DFT results

We ran r2SCAN on L12 FePd$_{3}$(221) surface and found that its surface formation energy is 1.79 J/m².
We ran r2SCAN+rVV10 on the (001) facet of BaSnF₄ (barium tetrafluorostannate) (P4/nmm) and found that its surface formation energy is 0.16 J/m².